Calculated properties

optB88-vdW on rev-vdW-DF2 geometries run on bare m-HfO2(001) surface, ordered monolayer of the carboxylic acid C13H23F3O2 (R-COOH → RCOO* + H*, R = 12,12,12-trifluorododecyl, H* on a surface anion), 3.79 molecules per nm², 1 per cell (remark: not checked against measurements; the surface may rebuild to a lower form; includes a rearrangement of the surface) finished: energy of reaction per attached molecule starting from the unfunctionalised substrate and the gas (negative if downhill) = -3.93 eV
HSE06 on r²SCAN+rVV10 geometries run on calcium- and hafnium-codoped wurtzite Al0.75Sc0.25N, with 8.33% and 8.33% of cation sites occupied, respectively, stress-free, one quasi-random Al28Sc12Hf4Ca4N48 cell, lowest unconstrained path found for polarization reversal in 48 formula units (remark: not checked against measurements) finished: switching barrier Eb = 49.7 meV per formula unit
DD-PBE0 on HSE06 geometries run on AlN, Sc–Be defect pair (Sc_Al–Be_Al), charge 0, spin 1/2, about C1 symmetry, nucleus: N with 4 Al at 1.89 to 1.90 Å, 2.88 Å from the atom with the most spin finished: isotropic ¹⁴N hfcc = 3.73 MHz, dipolar hyperfine coupling T of ¹⁴N (A∥ = A_iso + 2T) = 2.54 MHz, CQ(¹⁴N) = 0.20 MHz, ∫(ρ↑ − ρ↓) dV over the atom's Voronoi cell = 0.044 electrons
rev-vdW-DF2 run on bare monoclinic ZrO2(001), ordered monolayer of the thiol C18H38S (R-SH → RS* + H*, R = octadecyl, H* on a surface anion), 2.48 molecules per nm², 2 per cell (remark: includes a rearrangement of the surface) finished: total number of gauche linkages in the tails = 0 per cell, average number of bonds to the surface = 1.5 per molecule, mean S_ads–Zr_surf bond length = 2.67 Å
r²SCAN ΔSCF run on O-enriched TiN(001)/monoclinic HfO2(010)/TiN(001) heterostructure (O excess of 7.5 nm⁻²), Hf atom (bonded to 6 O at 2.02 to 2.19 Å; 2.0 Å from the defect's centre; 3.4 Å into the monoclinic HfO2(010) from the electrode's outer plane) at an O vacancy (4.1 Å into the monoclinic HfO2(010) from the electrode's outer plane) in a stack (remark: atoms' shifts narrowly missed their lab check; one small model of the interface; includes a wider rearrangement of the stack; atoms move off their sites; the defect has rebonded away from its first site; a lower structure may be missing; the shift's zero is unsure by a few tenths of an eV; the frozen core made Hf's shifts 21% too large in test molecules) finished: Hf 4f binding energy minus its mean over atoms 3 to 5.5 Å from the metal in monoclinic HfO2(010) without the defect = 0.21 eV
PBE0-D3(BJ)//ωB97X-D3(BJ) run on gas-phase reaction Ru(cyclo[CHCHCHCHN])(EtCp) + Si(OH)3(Si(OH)3) → Ru(cyclo[CHCHCHCHN])(Si(OH)3) + Si(OH)3(cyclo[C(CH2CH3)CHCHCHCH]), second reactant: a molecular model of an oxygen vacancy, which is an Si-Si bond; surface modeled: silica (remark: not checked against measurements; the new group bends back onto the metal, which a surface may not allow) finished: enthalpy change of the reaction at 298 K = 290.3 kJ mol⁻¹
TASK on r²SCAN+rVV10 geometries run on a shorted capacitor of polar (Pca21) Hf0.5Zr0.5O2 (001) between W(110) electrodes, 8 cation planes thick, ordered alloy, bcc W strained to fit the film, abrupt single-domain model, polarization counted from cubic fluorite, with Zr in place of all the outermost cations at its top interface, polarized away from the top interface (remark: the same calculation in HSE06 missed its lab check) finished: φBn at the interface where P points from the electrode into the film = 1.92 eV, Φn (P pointing toward the interface) = 2.41 eV, hole barrier height for polarization directed away from the interface = 3.43 eV, EF − EV at the interface that the polarisation points towards = 2.95 eV
HSE06-D3(BJ)//r²SCAN+rVV10 run on LiF(100), ligand transfer F* + In(CH3)3 → CH3* + InF(CH3)2, which hands CH3 to a top Li atom (originally bonded to 5 F), 1.18 nm² cell (remark: not checked against measurements; the ligand ends on another atom) finished: reaction energy ΔE = E(separated products) − E(separated reactants) = 2.24 eV